Simulation summary

With rev-vdW-DF2, we obtain for a Rh cluster of 3 atoms on the Si(111) surface, each top Si site bearing a single CH3 (lowest-energy geometry found, no chemical reaction with the support) (remark: the same calculation in r2SCAN+rVV10 missed its lab check; may include a change of the surface itself; an atom lies within the surface; includes the cost of raising sunken adatoms to the surface) a binding energy per atom against isolated adatoms (positive if bound) of -2.08 eV.

Calculations on a 6-atom Pd cluster on TiN(111), with a full layer of NH in the places of the next N (lowest form found, unreacted with the surface) with RPBE (remark: the same calculation in r2SCAN+rVV10 missed its lab check; the program warned about an electronic state; a cluster changed between flat and heaped in this method; an idealized termination; the flat form isn't level) yield a binding energy per atom against isolated adatoms (positive if bound) of 1.18 eV, an energy to detach one atom as an isolated adatom of 1.71 eV, a binding energy per atom against free atoms (positive if bound) of 1.71 eV, an energy to split into adsorbed clusters of 4 and 2 atoms of 2.24 eV and an energy to split into adsorbed clusters of 3 and 3 atoms of 2.23 eV.